optB88-vdW run on V2Ni in P-3m1 finished: volume = 12.5 Å^3/atom
PET-OMAD-S (machine-learned potential) run on K2LaTlI6 in R3 finished: C44 = 3.49 GPa, VRH Poisson's ratio = 0.389, aggregate compressional wave velocity V_P = 1.915 km/s, polycrystalline shear wave velocity = 0.816 km/s, Debye temperature from elastic wave velocities = 75.97 K
rVV10 run on rhombohedral Ca3Sb2S4Te2 in R-3m, No. 166, (0001) plane strained biaxially by +1.5% finished: volume = 27.4 Å^3/atom
r2SCAN+D3(BJ) run on AlSi in P21/m finished: density of electronic states g(E) within roughly 0.2 eV on either side of the Fermi level = 0.299 states/eV per atom, avg. Fermi velocity v_F = 11.92 10⁵ m/s